Simulation summary

AlP (F-43m) with a substitutional germanium concentration of 1.5×10²¹ cm⁻³ (6.25% of the aluminum sublattice), neutral dopants on a regular lattice, r2SCAN cell of the dopant-free crystal, SOC off by LAK on r²SCAN geometries (remark: the same calculation in HSE06 missed its lab check; its carriers are neither clearly free nor bound) => calculated change in the band gap on doping (between the host-like band edges) -0.014 eV
InP (F-43m) with a substitutional mercury concentration of 1.2×10²¹ cm⁻³ (6.25% of the indium sublattice), neutral dopant repeated periodically, cell clamped at the dopant-free r2SCAN+rVV10 lattice, SO coupling ignored by HSE06 on r²SCAN geometries (remark: this method missed its lab check) => calculated change in the band gap on doping (between the host-like band edges) -0.145 eV
GaP (F-43m) with Cd on 3.12% of the Ga sites (7.7×10²⁰ cm⁻³), periodic array of neutral dopants, at the undoped r2SCAN lattice, no spin-orbit coupling by TASK on r²SCAN geometries (remark: the same calculation in HSE06 missed its lab check) => calculated change in the band gap on doping (between the host-like band edges) -0.075 eV
GaSb (F-43m) with Be on 1.56% of the Ga sites (2.7×10²⁰ cm⁻³), periodic array of neutral dopants, at the undoped r2SCAN+rVV10 lattice, no spin-orbit coupling by LAK on r²SCAN geometries (remark: the same calculation in HSE06 missed its lab check) => calculated change in the band gap on doping (between the host-like band edges) 0.007 eV
2H-MoTe2 (P63/mmc) with Ta on 2% of the Mo sites (2.6×10²⁰ cm⁻³), bulk layered crystal, periodic array of neutral dopants, at the undoped r2SCAN+rVV10 lattice, no spin-orbit coupling by TASK on r²SCAN+rVV10 geometries (remark: the same calculation in HSE06 missed its lab check) => calculated change in the band gap on doping (between the host-like band edges) -0.022 eV
Cd-site-doped CdTe (F-43m) with 4.5×10²⁰ Li atoms per cm³ (3.12% of that sublattice), neutral dopant repeated periodically, cell clamped at the dopant-free r2SCAN+rVV10 lattice, SO coupling ignored by TASK on r²SCAN geometries (remark: the same calculation in HSE06 missed its lab check) => calculated change in the band gap on doping (between the host-like band edges) 0.066 eV
InAlP2 (P-4m2) with Zn on 12.5% of the In sites (1.4×10²¹ cm⁻³), ordered alloy, periodic array of neutral dopants, at the undoped r2SCAN lattice, no spin-orbit coupling by LAK on r²SCAN geometries (remark: the same calculation in HSE06 missed its lab check) => calculated change in the band gap on doping (between the host-like band edges) -0.007 eV